Calculated properties

When Sr2MnReO6 in Fm-3m is calculated with SCAN (remark: doubtful), the density of electronic states g(E) within roughly 0.2 eV on either side of the Fermi level is 0.377 states/eV per atom, the spin polarization near the Fermi level is -25.62 % and the highest spin moment of any atom is 3.359 μB.

When a nanosheet of WMoS4 (+1% biaxial strain in its plane) is calculated with GFN1-xTB (tight binding), the directionally averaged hole effective mass (harmonic mean) is 1.075 m₀, the E_strained − E_unstrained is 2.296 meV per atom and the average in-plane stress (tensile positive) is 1.184 N/m.

We ran WC on In3AlP4 in P-43m (+1.2% biaxial strain in the (001) plane) and found that its directionally averaged hole effective mass (harmonic mean) is 0.211 m₀, its E_strained − E_unstrained is 1.797 meV per atom and its mean in-plane stress σ∥ (positive = tensile) is 1.120 GPa.

We ran rev-vdW-DF2 on MoTaTe4 in P-6m2, #187 and found that its ΔHf is -0.3 eV/atom.

When SrAgOF in P4/nmm, #129 (at 2 GPa) is calculated with HSE06@PBE, the calculated smallest direct gap is 1.605 eV.

We ran DFT (LDA) on HgGaSeTe in P4/mmm, #123 and found that its density of electronic states g(E) within roughly 0.2 eV on either side of the Fermi level is 0.431 states/eV per atom and its average vF is 7.957 10⁵ m/s.

We ran DFT-PBE on HfTiI8 in P2 and found that its directionally averaged hole effective mass (harmonic mean) is 0.616 m₀.

When GaAlN2 in R3m (+2% biaxial strain in the (11-20) plane) is calculated with PBE+D3(BJ), the calculated smallest direct gap is 2.362 eV.

We ran DFT-PBE on TaSi3C2Ge2 in Pm, #6 (+0.8% uniaxial strain along [100]) and found that its volume is 15 Å³/atom.

We ran DFT-PBE on NaBiTe2 in R-3m, #166 and found that its ΔHf is -0.5 eV/atom.

We ran DFT-PBEsol on CuZnInSb2 in Pmmm, #47 (remark: doubtful) and found that its density of states at the Fermi energy is 0.457 states/eV per atom.

We ran MACE-MPA-0 (machine-learned potential) on AgLiO in P63/mmc (remark: without LO-TO splitting) and found that its highest Γ-point phonon frequency is 611 cm^-1.